Simulation summary

unmodified cobalt (0001), ordered monolayer of the carboxylic acid C12H25NO2 (R-COOH → RCOO* + ½ H2, R = 11-aminoundecyl), 3.81 molecules per square nanometre, with 1 in the computational cell by r2SCAN+rVV10 on rev-vdW-DF2 geometries (remark: this kind of calculation missed its lab check; such changes were mostly too negative) => work function difference (coated minus uncoated) -2.01 eV
hydroxylated (010) face of beta-Ga2O3 bearing 5.8 terminal and 5.8 bridging OH groups per square nanometer, C atom (in C9H21O3Ti; bonded to H, O and 2 C; C-O 1.44 Å, C-C 1.51 to 1.52 Å; one of 2 alike) of the adsorbed product of the step O-H* + Ti(OiPr)4 → O-Ti(OiPr)3* + iPrOH, adsorption density 0.73 nm⁻² by r2SCAN ΔSCF on r2SCAN+rVV10 geometries (remark: its lab check passed, but had no case like this; the product may have lower forms) => binding energy Eb of the carbon 1s level with respect to the vacuum level of the surface without adsorbates (calibrated to one measured line) 291.20 eV
cobalt disilicide (Fm-3m, cubic), randomly distributed C interstitials, concentration of 5.8 per 100 lattice sites, initially placed at the site identified by a DFT search by DFT (PBEsol) (remark: the interstitials may not be on their most stable site) => shortest C–C distance 2.73 Å, minimum C–Co nearest-neighbor distance 1.80 Å, minimum C–Si nearest-neighbor distance 1.75 Å, shortest Co–Co distance 3.57 Å, minimum Co–Si nearest-neighbor distance 2.14 Å, shortest Si–Si distance 2.33 Å
Si(CH3)3* → Si(CH3)2* + CH3* on the Al/Cu-terminated η2-CuAl(001) surface, indexed with b < c < a by RPBE//rev-vdW-DF2 => forward barrier Ea,fwd, referenced to the adsorbed reactant 1.00 eV
amorphous In-Ga mixed oxide with a molar In-to-Ga ratio of 2:1, O atom (of a hydroxyl; neighbours In at 2.24 Å (which has 3 O), In at 2.29 Å (5 O), In at 2.33 Å (7 O); H at 0.994 Å; 0.99 Å from the defect) at interstitial H (charge -1; as a hydroxyl; nearest metals In at 2.6 Å, In at 2.6 Å, In at 2.6 Å, Ga at 2.8 Å and In at 2.9 Å) by LAK ΔSCF on r2SCAN geometries (remark: a learned potential made the glass; it may ionize in a larger cell; metals trap two of the electrons, and in HSE06 such forms are almost never as stable as charge +1; without the cell's charged background, about 0.2 eV higher per unit of positive charge) => O 1s XPS binding energy shift vs. the mean over O atoms in the defect-free film 0.70 eV
Sc in place of one Ti atom 5.1 Å below the Si/Ti-terminated TiSi(210) surface, axes b < c < a by r2SCAN+rVV10 on rescaled rev-vdW-DF2 geometries (remark: the same calculation in rev-vdW-DF2 missed its lab check on pure metals) => Sc_Ti defect formation energy with chemical potentials from solid Sc and solid Ti 0.26 eV
the aqueous cleavage of the Si-C bond of SiF3-CH2CH2SiH3 (a cluster model of SiC or SiCO) by HF2⁻, 3 further explicit waters, etchant at 1 mol/L, associative path by B3LYP-D4/C-PCM (remark: this method missed its lab check; B3LYP-D4 and ωB97M-V disagree, so the saddle may be misplaced) => G(top) − G(bottom) at 25 °C for the two points that set the ωB97M-V barrier 135.1 kJ/mol
α-cristobalite SiO2(101) with a single-silanol density of 4.9 nm⁻², band of the bend of OH bonded to Si (mixed with the Si-O stretch of OH bonded to Si; motion of the slab's own bonds; the lower in wavenumber of 2 such; one mode per cell), 1.6 nm² surface cell by r2SCAN+rVV10 (remark: such values missed their lab check in r2SCAN+rVV10) => ν̃_harm 939 cm⁻¹